Simulation summary

the reaction RhCl(PF3)* → RhCl* + PF3* on Rh(100) was studied in harmonic transition-state theory on optB88-vdW//rev-vdW-DF2 (remark: the same calculation in rev-vdW-DF2 missed its lab check on barriers; an earlier saddle may be higher), where its log10 of the forward rate constant in s⁻¹ (200 °C) equals 11.0, its log10 of the forward rate constant in s⁻¹ (300 °C) equals 11.2, its log10 of the forward rate constant in s⁻¹ (400 °C) equals 11.4 and its log10 of the backward rate constant in s⁻¹ (300 °C, per site at unit coverages) equals 9.9.

Within harmonic transition-state theory on optB88-vdW//rev-vdW-DF2, the reaction AlH3(N(CH3)3)* → AlH2(N(CH3)3)* + H* on Ir(111) precovered with 3.1 acac per nm² (1.61 nm² cell, acac: acetylacetonate) (remark: the same calculation in rev-vdW-DF2 missed its lab check on clean surfaces' barriers; a bond is so stretched that an adsorbate may be little more than its pieces; the layer rearranges into a higher form than its reference, and a lower one may exist; an adsorbed state may be short-lived; it may split as it lands; the layer has a lower arrangement that the search missed; the search may have missed a lower arrangement of the layer; may be too fast, as any rise to the separated fragments isn't counted) is found to have a log10 of the forward rate constant in s⁻¹ (200 °C) of 10.7, a log10 of the forward rate constant in s⁻¹ (300 °C) of 11.2 and a log10 of the forward rate constant in s⁻¹ (400 °C) of 11.5.

the reaction RuCp2* → Ru(Cp)* + (Cp)* on Ru(0001) precovered with 10.1 O per nm² (cell cross-section 1.59 nm^2) was studied in harmonic transition-state theory on r2SCAN+rVV10//rev-vdW-DF2 (remark: the same calculation in rev-vdW-DF2 missed its lab check on clean surfaces' barriers; DFT didn't follow the whole path; may be too fast, as any rise to the separated fragments isn't counted), where its log10 of the forward rate constant in s⁻¹ (200 °C) equals -9.6, its log10 of the forward rate constant in s⁻¹ (300 °C) equals -5.6 and its log10 of the forward rate constant in s⁻¹ (400 °C) equals -2.7.

Within harmonic transition-state theory on r2SCAN+rVV10//rev-vdW-DF2, the reaction Mo(CH2CHCH2)4* + O* → Mo(CH2CHCH2)3* + CH2CH(CH2)O* on Mo(110) precovered with 9.1 O per nm² (1.75 nm² cell) (remark: the same calculation in rev-vdW-DF2 missed its lab check on clean surfaces' barriers; the barrier may be far too high, as the path may not begin at the reactant's lowest pose; the path's real top is probably higher; only an estimate, as no saddle converged; may be too fast, as any rise to the separated fragments isn't counted) is found to have a log10 of the forward rate constant in s⁻¹ (200 °C, per site at unit coverages) of -14.5, a log10 of the forward rate constant in s⁻¹ (300 °C, per site at unit coverages) of -9.5 and a log10 of the forward rate constant in s⁻¹ (400 °C, per site at unit coverages) of -6.1.